## trigonal Ta₃NbS₇Se (space group No. 156), biaxial ε_∥ = +3%, (0001) plane
PBE+D3(BJ) results
calculated bandgap energy: 0.0 eV